Computed values

Calculations on conversion of surface-bound cyclo[C(CHCH₃)CCHCHCH] to cyclo[C(CHCH₂)CCHCHCH] by O adatoms, with OH* as co-product, on Ru(101̄5) with optB88-vdW//rev-vdW-DF2 (remark: the same calculation in rev-vdW-DF2 missed its lab check) yield a barrier height from the separately adsorbed reactants of 1.02 eV.